Calculated properties

monoclinic bismuth dioxide in C2/c | r²SCAN | shortest Bi–neighbor distance in the first coordination shell 2.090 Å | longest center-to-vertex distance in the Bi coordination polyhedron 2.312 Å